rev-vdW-DF2 predicts that the band of the bend of OH bonded to Ru and Si (one mode per cell) at the reacting site before the step O-Ru(C5H5)* + H2O + H2O → O-Ru(OH)* + CpH + H2O (earlier: RuCp2 binds at O-H and loses Cp as CpH) on α-cristobalite SiO2(101) with 4.9 single silanols per nm² (1.6 nm² cell) (remark: not checked against measurements) has an out-of-plane IR intensity per cell of 0.2 km/mol.
r²SCAN ΔSCF on r²SCAN+rVV10 geometries gives a W atom (bonded to 4 N, and to O of the surface) of intact adsorbed W(NtBu)2(NMe2)2 on clean MgO(100) surface (adsorption density 0.57 nm⁻²) (remark: not checked against measurements; less sure for a transition metal in a compound) a core-level W 4f7/2 binding-energy shift (relative to W bonded to 4 N in gaseous W(NtBu)2(NMe2)2) of -0.21 eV, an initial-state part of the W 4f7/2 shift (relative to W bonded to 4 N in gaseous W(NtBu)2(NMe2)2) of 0.62 eV and a final-state (screening) part of the W 4f7/2 shift (relative to W bonded to 4 N in gaseous W(NtBu)2(NMe2)2) of -0.83 eV.
rev-vdW-DF2 gives SiH3Cl(ads) → SiH2Cl(ads) + H(ads) over Si-precovered (14.4 per nm²) Ru/Si-terminated RuSi(110) of the CsCl type (in-plane cell area 0.97 nm²) a Si-H separation at the saddle point for the dissociating bond of 1.63 Å, a transition-state imaginary-mode wavenumber with immobile slab atoms, sign dropped of 268 cm-1, a net QTAIM charge on the adsorbate in the transition state of -0.30 e and a ZPE correction to Ea,fwd of -0.06 eV.
ωB97X-D3(BJ) predicts that the transition state of the gas-phase protolysis WBr3F2 + HF → WBr2F3 + HBr (doublet path) has an absolute value of the imaginary frequency of 638 cm-1, a net Hirshfeld charge on the first reactant moiety of 0.07 e and a fragment spin population of reactant 1 of 0.96.
r²SCAN+rVV10//rev-vdW-DF2 gives the reaction MoCp(CO)2(NO)* → Mo(CO)2(NO)* + (Cp)* on Mo(110) precovered with 9.1 NH per nm² (in-plane cell area 1.75 nm²) (remark: the same calculation in rev-vdW-DF2 missed its lab check on clean surfaces' barriers; the layer has a lower arrangement that the search missed; the layer rearranges into a higher form than its reference, and a lower one may exist; a lower path may have been missed; DFT didn't follow the whole path) an activation energy from the adsorbed reactant of 4.55 eV and a transition-state level on the energy profile, with the gas-phase reactant as zero of -1.38 eV.
ωB97M-V//ωB97X-D3(BJ) predicts that the MoO(NH2)2Cl2···NH3 precursor complex on the gas-phase protolysis pathway to MoO(NH2)3Cl + HCl (in the singlet electronic state) (remark: not checked against measurements) has a relative enthalpy at 298 K (vs. separated reactants) of -64.1 kJ/mol.
PBEsol on HSE06 geometries gives a S–Fe defect pair (S_{N}–Fe_{Ga}) in wurtzite gallium mononitride in P6_3mc, #186 (charge +1, spin 5/2, about C3v symmetry, nucleus: Ga with 4 N at 1.93 to 1.96 Å, 2.92 Å from the atom with the most spin, mean of 3 alike) a net spin within the atom's Voronoi cell of 0.013 electrons.
r²SCAN+rVV10 predicts that the reaction Y-O + NH3 → Y-NH2 + H-O of one molecule with one Y-O bond in amorphous-phase Y2Si2O7 (barrier top at a typical 2.37 Å bond, attacked Y 7-fold coordinated by O, leaving O bound to 1 Si and 2 Y at 87° and 129° to the bond) (remark: a learned potential made the glass; other bonds change too; the attacked bond doesn't fully break) has an Y(attacked)–O(leaving) distance of 2.68 Å, a d(Y–N) between the attacked atom and the N from the molecule of 2.35 Å, a N(molecule)–H(transferred) distance of 1.73 Å and a separation between the departing oxygen and the hydrogen being transferred of 1.01 Å.
HSE06 on r²SCAN geometries predicts that InGaZnO4 (R3m) containing 1.4×10²¹ cm⁻³ of Sb_Zn defects (11.1% of Zn sites) (crystal with separate Ga and Zn layers, neutral dopants in a periodic supercell, undoped r2SCAN lattice parameters, Cs site symmetry, without SOC) (remark: not checked against measurements; another form is close in energy, and other methods may prefer it) has a mean position of the Sb p level within the conduction band, referenced to Ev of 6.23 eV, a bottom of the Sb p level in the conduction band (above the valence band edge) of 6.17 eV, a top of the Sb p level in the conduction band above the valence band edge of 6.28 eV, a percentage filling of the Sb-p level within the conduction band of 0.0 % and a share on Sb of the Sb p level in the conduction band of 30 %.
r²SCAN with semicore states gives an O atom (bonded to 2 In, 1 Ga and 1 Zn at 1.85 to 2.35 Å) in amorphous 2:1:3 indium-gallium-zinc oxide (defect-free, melt-quenched sample 4) (remark: such values missed their lab check; a learned potential made the glass) a NQCC C_Q for ¹⁷O of 3.06 MHz.
r²SCAN on HSE06 geometries gives a Si–C defect pair (Si_{N}–C_{N}) in β-trisilicon tetranitride (charge +1, spin 1/2, on the N site with 3 Si at a mean 1.73 Å and the N site with 3 Si at a mean 1.73 Å, about C1 symmetry, nucleus: C with 4 Si at 1.86 to 1.88 Å, part of the defect, 1.88 Å from the atom with the most spin) (remark: this charge is never the stable one; in a test radical the isotropic part was over 25% off the all-electron value) a ¹³C Fermi contact term a of -1.98 MHz and a dipolar ¹³C hyperfine coupling constant T (A∥ = a_iso + 2T) of 0.79 MHz.
PBEsol on rescaled r²SCAN geometries predicts that an additional N atom in a-Ta75Si25 (in a single cell, highest saddle point of the easiest unbounded migration path, Ta neighbours at 1.96, 1.97, 2.05, 2.08 Å, ZPE-uncorrected) (remark: not checked against measurements; for H in metallic glasses such barriers are mostly above the measured ones; a learned potential made the glass) has a permeation activation energy (per atom, referenced to gas-phase N2) of -0.84 eV and an activation energy for diffusion of 2.40 eV.